Formula, Space group, Method, Heat of formation [eV per atom]
Ba3Tb2P4S16, Pbcn, MS2, -1.3